First-principles data

HSE06+D3 gives In2GaAl3Se3S3 (P31m) a density of 3.923 g/cm³, a mean distance to the nearest neighbour of 2.419 Å, a lattice constant a of 6.490 Å, a lattice constant c of 8.277 Å, a mean distance from Ga to its 4 nearest neighbours of 2.458 Å and a mean distance from In to its 4 nearest neighbours of 2.605 Å.